- θ-alumina (001) surface in C2/m, 21.9 Å film: LDA ionization potential 6.97 eV
- Ga$_{6}$As$_{5}$N in P31m: PBEsol longitudinal speed of sound in a polycrystal 5.067 km/s, transverse speed of sound in a polycrystal 2.894 km/s, elastic Debye temperature 351.1 K
- CuScSe$_{2}$ (110) surface in I-42d, 6.0 Å film: rev-vdW-DF2 ionization potential 5.50 eV
- SnSi$_{2}$Ge$_{3}$ in P3m1, neutral Ge-on-Sn antisite defect, 24-atom cell, from the pure elements: PBE formation energy -0.26 eV